Computed values

At the PBEsol level, Nb3Co (space group P4/mmm, no. 123) shows a calculated band gap of 0.00 eV.